DFT-r2SCAN gives rhombohedral Cr1 F6 K1 (R-3) (++− spin pattern) a largest on-site spin moment of 0.849 μB and a total energy with respect to the solution started from parallel spins of 0.518 meV per Cr atom. DFT-r2SCAN predicts that orthorhombic Ni1 Si4 Ti1 (F222) has a DOS near EF (about ±0.2 eV) of 0.546 states/eV per atom. DFT-HSE06 predicts that tetragonal La2 Mn1 Ni3 Si4 (P-4m2) has a cell volume per atom of 16.8 Å^3/atom. DFT-r2SCAN gives cubic Rh1 Te1 Zn1 (F-43m) (ε_biax = +1.2% in the (110) plane) a cell volume per atom of 19.3 Å^3/atom. DFT-PBEsol gives tetragonal Al1 Ca2 Ga1 N2 (P4mm) (remark: doubtful: the k-mesh, or the interpolation on it, may be too coarse) a DOS near EF (about ±0.2 eV) of 0.148 states/eV per atom. AK13 gives rhombohedral ordered Sn₂.₅Si₀.₅N₄ (R-3m) (using the Sn₅GeN₈ cell parameters) a me* of 0.13 mₑ. HSE06+D3 predicts that CCl2F3I (Cmce) has a cell volume per atom of 22.2 Å^3/atom. DFT-r2SCAN gives monoclinic Ba1 O7 Sn2 Zr1 (C2) a cell volume per atom of 16.1 Å^3/atom. DFT-HSE06 gives 2H-YCuO₂ (P6₃/mmc) (ε_biax = -1.2% in the (10-10) plane) a me* of 0.72 mₑ. PET-OMat-S (machine-learned potential) predicts that NaK5P2 (P3m1) has a lowest optical-branch frequency at the BZ center (negative for an imaginary mode) of 39.55 cm-1. sX-LDA gives Bi3SbO2S4 (Cm) (at 1.5 GPa) a calculated lowest direct band-gap energy E_dir of 1.656 eV. DFT-r2SCAN predicts that C7H6ClNO2 (P-1) (at 6 GPa) (remark: doubtful) has a me* of 3.90 mₑ. rev-vdW-DF2 gives trigonal Al1 Ga7 S3 Se5 (P3m1) (shear strain of +4.5% between the [1-100] and [11-20] directions) a hole effective mass mh* harmonically averaged over directions of 0.298 mₑ, a strain energy per atom of 5.412 meV/atom and a shear stress of 1.618 GPa. DFT-PBEsol gives trigonal C4 Hf2 Mo1 Si1 (P3m1) (P3m1 ordering, 40% unlike pairs) a DOS near EF (about ±0.4 eV) of 0.301 states/eV per atom. DFT-PBEsol gives tetragonal P1 Pt5 Sc1 (P4/mmm) a DOS near EF (about ±0.2 eV) of 0.200 states/eV per atom, a shear modulus (VRH average) of 85.79 GPa, a Hill-averaged Young's modulus of 229.3 GPa, an elastic stiffness constant C11 of 334.2 GPa, an elastic stiffness constant C12 of 214.2 GPa and an elastic stiffness constant C13 of 157.3 GPa. DFT-HSE06 predicts that monoclinic Hg3 Pt2 Se2 Te3 (C2/m) has a calculated band gap of 0.00 eV. revTPSS predicts that orthorhombic O3 Pt1 Sr1 (Cmcm) (remark: doubtful: it includes the strain energy of another functional's geometry) has a heat of formation of -1.51 eV/atom. DFT-HSE06 predicts that Co2AgSb4 (R-3m) (remark: without LO-TO splitting) has a highest Γ-point phonon frequency of 226 cm-1. DFT-r2SCAN predicts that hexagonal Co1 Ga2 Ti6 (P-62m) has a DOS near EF (about ±0.2 eV) of 1.188 states/eV per atom. HISS predicts that tetragonal Hf1 In4 Ti1 Zr4 (P4/m) has a cell volume per atom of 22.4 Å^3/atom. DFT-PBEsol gives monoclinic Mo1 Pd10 V1 (C2/m) a cell volume per atom of 14.4 Å^3/atom. DFT-HSE06 gives tetragonal Bi1 S3 Y4 (I4/mmm) a heat of formation of -1.81 eV/atom. optB88-vdW gives tetragonal B1 Ga1 P2 (P-4m2) (remark: without LO-TO splitting) a highest Γ-point phonon frequency of 661 cm-1. DFT-HSE06 predicts that rhombohedral ordered GeS₀.₂₅Te₀.₇₅ (R3m) ((0001) plane strained biaxially by +1%, remaining dimensions unchanged) has a calculated band gap of 0.47 eV.